DFT results

formula  space group  system  functional  remark  A_iso(¹³⁹La) [MHz]  anisotropic HF constant b of ¹³⁹La (defined by A∥ = a + 2b) [MHz]
A-type La2O3  -  substitutional vanadium on the La site, charge +1, spin 1/2, about Cs symmetry, nucleus: La with 7 O at 2.36 to 2.64 Å, 4.0 Å from the atom with the most spin, mean of 2 alike  HSE06  hardly checked against measurements for such a metal; the isotropic part lacks core polarization  -1.29  -0.38
monoclinic HfO2  -  substitutional Zr on the Hf site next to substitutional La on the Hf site, charge 0, spin 1/2, about C1 symmetry, nucleus: La with 7 O at 2.24 to 2.44 Å, part of the defect, 2.36 Å from the atom with the most spin  HSE06  the isotropic part lacks core polarization  129  40.7
alpha-Al2O3  R-3c  substitutional Zr on the Al site next to substitutional La on the Al site, charge +2, spin 1/2, about C1 symmetry, nucleus: La with 11 O at 2.13 to 3.07 Å, part of the defect, 4.13 Å from the atom with the most spin  DD-PBE0 on HSE06 geometries  the isotropic part lacks core polarization  57.0  43.0
ordered Hf0.5Zr0.5O2  Pc  substitutional La on the Hf site next to substitutional C on the O site, polar orthorhombic phase, Hf and Zr in alternate (001) planes, charge 0, spin 1/2, on the O site with 2 Hf and 2 Zr at a mean 2.19 Å, about C1 symmetry, nucleus: La with 7 O at 2.29 to 2.79 Å and 1 C at 2.58 Å, part of the defect, 2.58 Å from the atom with the most spin  r2SCAN on HSE06 geometries  this charge is never the stable one; the isotropic part lacks core polarization  -22.3  7.69